DFT results

HSE03 run on Al2SSe2 (space group P-3m1, no. 164) finished: computed direct band gap = 1.867 eV